- α-aluminium oxide, complex formed by a substitutional Ca impurity at the Al site and a substitutional Hf impurity at the Al site, charge +1, spin 1/2, about C1 symmetry, nucleus: Al with 6 O at 1.79 to 2.18 Å, 2.18 Å from the atom with the most spin: hybrid DFT (HSE06) quadrupole coupling constant C_Q(²⁷Al) -6.82 MHz, quadrupolar asymmetry parameter η_Q 0.82, spin density integrated over the atom's Voronoi cell -0.007 electrons, integrated s spin density inside the atomic PAW sphere -0.003 electrons, p-orbital spin population in the atom's PAW sphere -0.004 electrons, d-projected spin magnetization within the atom's PAW sphere -0.001 electrons
- AlN (aluminum nitride), complex formed by a substitutional C impurity at the N site and a substitutional Ti impurity at the Al site, charge -1, spin 1/2, about Cs symmetry, nucleus: Al with 1 C at 1.89 Å and 3 N at 1.90 to 1.91 Å, 3.14 Å from the atom with the most spin, mean of 2 alike: hybrid DFT (HSE06) quadrupole coupling constant C_Q(²⁷Al) -7.76 MHz, quadrupolar asymmetry parameter η_Q 0.25, spin density integrated over the atom's Voronoi cell 0.003 electrons, integrated s spin density inside the atomic PAW sphere 0.001 electrons, p-orbital spin population in the atom's PAW sphere 0.001 electrons